Simulation summary

Compound  Symmetry  System  Functional  V/N [Å³/atom]
Zr4SnC2Sb  P-6m2  at 9 GPa  PET-OMat-S (machine-learned potential)  17.0